First-principles data

DFT-r2SCAN run on Al1 Ir1 Pd1 Zr1 (space group F-43m, #216) finished: calculated band gap with SOC = 0.00 eV